Simulation summary

We ran r2SCAN+rVV10//rev-vdW-DF2 on SiClI3(ads) → SiClI2(ads) + I(ads) on CoSi(100) with mixed Co/Si termination (remark: not checked against measurements; an adsorbate has partly split; the slab's lower magnetic state isn't used) and found that its reaction energy (each species adsorbed separately) is -0.61 eV.

We ran B2GP-PLYP-D3(BJ)//ωB97X-D3(BJ) on gas-phase negative ion formation via e⁻ + CF2I2 → CFI2 + F⁻ (remark: not checked against measurements) and found that its thermochemical threshold energy at 0 K is 1.26 eV.

When gaseous OsOCl (name: chlorooxoosmium) is calculated with CCSD(T)//ωB97X-D3(BJ) (remark: not checked against measurements; a ground state's spin is unsure), the adiabatic ionization energy is 9.39 eV.

We ran r2SCAN on an In atom (neighbours O at 2.06, 2.26, 2.30, 2.37 and 2.40 Å; H at 1.73 Å; nearest metal Ga at 2.94 Å; 1.73 Å from the defect) at an O vacancy holding one H (charge +1; as H on metal; the missing O was bonded to 4 In; nearest metals In at 2.1 Å, In at 2.2 Å, In at 2.3 Å, In at 3.0 Å and Ga at 3.3 Å) in a-InGaO (In:Ga = 3:1) (remark: not checked against measurements; a learned potential made the glass; without the cell's charged background, about 0.2 eV higher per unit of positive charge; with the core hole its sign may differ) and found that its initial-state In 1s binding-energy shift (relative to its element's mean in the defect-free film) is 0.64 eV and its initial-state In 1s binding-energy shift (relative to the same atom without the defect) is 0.50 eV.

When the reaction benzaldehyde → C7H6O* (in which the surface's O-Si bond parts) on amorphous SiO2 surface with an OH density of 4.1 nm⁻² (1.45 nm² cell) is calculated with HSE06-D3(BJ)//r2SCAN+rVV10 (remark: not checked against measurements; one patch of a glass that a learned potential made; the slab has a lower form), the reaction energy (from the separated reactants to the adsorbed products) is -1.48 eV.

We ran HSE06 on r2SCAN geometries on an O atom (bonded to 1 Ga and 3 Zn at 1.91 to 2.03 Å) in amorphous In-Ga-Zn oxide (In:Ga:Zn = 1:1:2) (defect-free, quenched sample 1) (remark: such values missed their lab check; a learned potential made the glass; the sign means little, as η is near 1) and found that its quadrupole coupling C_Q of ¹⁷O is 3.79 MHz.

We ran HSE06 on a substitutional Ba impurity at the Ge site in α-GeTe (R3m) (remark: this method missed its lab check) and found that its only stable charge is 0.00 e.

When a single H trapped at an O vacancy in amorphous Sn–Zn–O with an Sn:Zn cation ratio of 1:2 (charge 0, with H bonded to Sn at 1.71 Å, and 2.48 Å from the nearest O) is calculated with r2SCAN (remark: a learned potential made the glass), the Bader charge of H is -0.32 e.

When the reaction TiF3(g) → TiF2(g) + F(g) is calculated with PBE0-D3(BJ)//ωB97X-D3(BJ) (remark: not checked against measurements), the bond dissociation energy at 0 K is 6.21 eV.

We ran HSE06-D3(BJ)//r2SCAN+rVV10 on the reaction Co* + 2 Cl* + 2 Hacac(g) → Co vacancy + Co(acac)2(g) + 2 HCl(g) at a top Co atom (originally bonded to 5 Cl) on CoCl2(10-14) (1.49 nm² cell) (remark: r2SCAN+rVV10 missed its lab check on which materials etch; another spin state is close in energy) and found that its overall reaction energy per atom removed is 2.57 eV.

When an O atom (bonded to 2 In and 2 Zn; 2.86 Å from the defect) at interstitial H (charge -1; as H on metal; nearest metals Zn at 1.8 Å, Ga at 1.8 Å, In at 2.1 Å, In at 2.7 Å and Zn at 3.1 Å) in amorphous form of InGaZnO4 is calculated with r2SCAN (remark: such values missed their lab check; a learned potential made the glass; usually not the lowest form at this charge), the quadrupole coupling C_Q of ¹⁷O is -3.43 MHz and the field-gradient asymmetry η is 0.45.

When the gas-phase dissociative electron attachment e⁻ + InMe(NH2)2 → In(NH2)2 + CH3⁻ is calculated with CCSD(T)//ωB97X-D3(BJ) (remark: not checked against measurements), the thermochemical threshold energy at 0 K is 2.70 eV.

When Hf0.5Zr0.5O2 (polar orthorhombic, Pca2_1) co-doped with Gd on 6.25% and Ge on 3.12% of cation sites, with charge-compensating vacancies on 1.56% of the O sublattice (stress-free, one quasi-random Zr15Hf14Gd2GeO63 cell, uniform polarization reversal with oxygen crossing the cation planes, through Pbcm) is calculated with PBEsol (remark: the same calculation in r2SCAN+rVV10 missed its lab check; real films switch at far lower fields), the intrinsic coercive field from the path's steepest slope (forward) is 19.4 MV/cm and the intrinsic coercive field from the path's steepest slope (backward) is 17.9 MV/cm.

We ran r2SCAN on polar orthorhombic (Pca21) HfO2 with Gd on 6.25% of the cation sites, Sc on 6.25% of the cation sites and compensating vacancies on 3.12% of the O sites (stress-free, one quasi-random Hf28Gd2Sc2O62 cell, uniform polarization reversal through the tetragonal structure) (remark: not checked against measurements) and found that its switching barrier is 50.8 meV per formula unit, its energy of the reversed state relative to the start, with the dopants left in place is 21.5 meV per formula unit and its spontaneous polarization (half the charge switched along c) is 43.6 μC/cm².

When the reaction [C4H11N]* + HfCl4 → [C4H11N]·HfCl4* at a full inhibitor layer of butylamine (bound by BuNH2 → C4H11N*; 1.7 per nm²) on amorphous Si3N4 with 4.3 NH2 and 4.3 NH per 100 Å² of surface (1.16 nm² cell, gas at 10 Pa) is calculated with transition-state theory on ωB97M-V//r2SCAN+rVV10 (remark: not checked against measurements; an unconfirmed saddle; its edge-sharing tetrahedra may be unusually reactive; one patch of a glass that a learned potential made; the product can fall back, so it assumes a further step that takes 1 s; the reference layer relaxed to a lower form; the separated products may be too high; the slab has a lower form; with estimated vibrations), the log10 of the net rate per site in s⁻¹, ignoring competing reactions (150 °C) is -10.0, the log10 of the net rate per site in s⁻¹, ignoring competing reactions (250 °C) is -8.1 and the log10 of the net rate per site in s⁻¹, ignoring competing reactions (350 °C) is -6.8.

When the gas-phase silylation Rh(cod)Cp + SiH4 → Rh(SiH3)(cod) + CpH (cod: 1,5-cyclooctadiene) is calculated with PW6B95-D3(BJ)//ωB97X-D3(BJ) (remark: not checked against measurements; one step's saddle wasn't found in DFT), the transition-state enthalpy at 298 K (relative to the separated reactants, singlet path, step 2 of 2) is 134.7 kJ/mol.

When a Si atom (bonded to 4 Si at 2.33 to 2.38 Å; 3.8 Å from the defect's centre; 8.5 Å into the Si from the interface) at a Si vacancy (charge -1; spin moment 1 μB; 6.7 Å into the Si from the interface) in a stack of SiO2 on Si(110) is calculated with r2SCAN ΔSCF on HSE06 geometries (remark: atoms' shifts narrowly missed their lab check; one small model of the interface; the mean of any spin-split line; the frozen core made Si's shifts 12% too large in test molecules), the core-level Si 2p binding-energy shift (relative to the same atom without the defect) is -0.44 eV.

We ran r2SCAN on an O atom (bonded to 1 Ga and 2 Zn; 3.99 Å from the defect) at interstitial H (charge +1; as a hydroxyl; nearest metals Zn at 2.3 Å, Ga at 2.4 Å, Ga at 2.8 Å, Zn at 3.0 Å and Zn at 3.1 Å) in amorphous Ga-Zn oxide (Ga:Zn = 1:2) (remark: not checked against measurements; a learned potential made the glass; includes a lasting rearrangement of the glass; without the cell's charged background, about 0.2 eV higher per unit of positive charge; with the core hole its sign may differ) and found that its initial-state O 1s binding-energy shift (relative to its element's mean in the defect-free film) is -0.01 eV and its initial-state O 1s binding-energy shift (relative to the same atom without the defect) is 0.03 eV.

We ran HSE06-D3(BJ)//r2SCAN+rVV10 on the etch step (*Si)2(*SiCl)SiCl + HCl(g) → (*Si)2SiCl2 + *SiHCl (HCl breaking the Si-Si dimer bond) on dimer-reconstructed Si(100)-(2×1) surface with each dimer atom capped by one Cl (1.18 nm² cell) (remark: not checked against measurements) and found that its adsorption energy before reaction (negative if bound) is -0.17 eV and its reaction energy (from the separated reactants to the product) is -0.10 eV.

When the reaction [C4H9O3P]H* + RuCp2 → [C4H9O3P]Ru(C5H5)* + CpH (RuCp2 = bis(cyclopentadienyl)ruthenium) at a full inhibitor layer of butylphosphonic acid (bound by BuPO3H2 → PC4H10O3* + ½ H2; 5.4 per nm²) on clean Cu(111) (1.48 nm² cell, gas at 10 Pa) is calculated with transition-state theory on rev-vdW-DF2//r2SCAN+rVV10 (remark: not checked against measurements; from a constrained structure, not a true saddle; the final products' energy is unknown; with estimated vibrations), the log10 of the net rate per site in s⁻¹, ignoring competing reactions (150 °C) is -68.4, the log10 of the net rate per site in s⁻¹, ignoring competing reactions (250 °C) is -55.2 and the log10 of the net rate per site in s⁻¹, ignoring competing reactions (350 °C) is -46.3.

When HCHO(ads) → HCO(ads) + H(ads) on Al3Sc(111) with mixed Al/Sc termination is calculated with harmonic transition-state theory on RPBE//rev-vdW-DF2, the log10 of the forward rate constant in s⁻¹ (200 °C) is 4.0, the log10 of the forward rate constant in s⁻¹ (300 °C) is 5.6, the log10 of the forward rate constant in s⁻¹ (400 °C) is 6.7, the log10 of the backward rate constant in s⁻¹ (300 °C, per site at unit coverages) is 8.5 and the log10 of the reaction probability per collision from the gas (300 °C) is -0.2.

We ran ωB97M-V//ωB97X-D3(BJ) on the gas-phase ion-pair formation e⁻ + Rh(thd)(CO)2 → Rh(CO)2⁻ + thd⁺ (rearranged) + e⁻ (thd: 2,2,6,6-tetramethyl-3,5-heptanedionato) (remark: not checked against measurements) and found that its thermochemical threshold energy at 0 K is 8.44 eV.

When the reaction Hf(NMe2)4 → C8H23HfN4* + H* (by C-H scission; Hf(NMe2)4 = tetrakis(dimethylamido)hafnium) at a full inhibitor layer of trimethylamine (bound by NMe3 → C3H8N* + ½ H2; 3.4 per nm²) on clean W(110) (1.48 nm² cell) is calculated with optB88-vdW//r2SCAN+rVV10 (remark: not checked against measurements; the inhibitors move aside, over an unknown barrier), the reaction energy (from the separated reactants to the adsorbed products) is 0.14 eV.

When the C–F complex (C_{O}–F_{O}) in monoclinic HfO2 (charge 0, spin 1/2, on the O site with 4 Hf at a mean 2.20 Å and the O site with 3 Hf at a mean 2.08 Å, about C1 symmetry, nucleus: Hf with 6 O at 2.06 to 2.25 Å and 1 C at 2.24 Å, 2.24 Å from the atom with the most spin) is calculated with r2SCAN on HSE06 geometries (remark: this charge is never the stable one; the isotropic part lacks core polarization), the isotropic ¹⁷⁷Hf hyperfine coupling a is 54.3 MHz and the axial ¹⁷⁷Hf hyperfine coupling b (A∥ = a + 2b) is 7.18 MHz.